Computed values

Th3P4-type Sm3S4 by DFT-PBEsol => f → unoccupied band transition energy within Hubbard-I 0.7 eV
Sm16AsS15 (space group P4/mmm, No. 123) by DFT-PBEsol => f → unoccupied band transition energy within Hubbard-I 6.2 eV